First-principles data

At the PBEsol level, ZnHg2STe2 in I-4m2 shows an atomic volume of 29.2 Å3/atom. At the vdW-DF2 level, Pt2Ta2GeSi in Pmc21 shows an atomic volume of 17.2 Å3/atom. According to PET-MAD-S 1.6 (machine-learned potential), CaZrN2 in I-42d has an atomic volume of 16.7 Å3/atom. According to PBEsol, Zn2Si2P3Sb in C2 has an atomic volume of 20.5 Å3/atom. At the MACE-MPA-0 (machine-learned potential) level, La4Co2Cu intermetallic in R-3m shows an atomic volume of 24.9 Å3/atom. At the PET-OMat-S (machine-learned potential) level, barium calcium zinc phosphide (BaCaZnP2) in Cmc21 shows an atomic volume of 25.3 Å3/atom. According to PBEsol, Sn2HfSiO8 in Pmm2 has an atomic volume of 11.2 Å3/atom. At the SCAN level, CaSn2Se3 in Immm shows an atomic volume of 27.2 Å3/atom.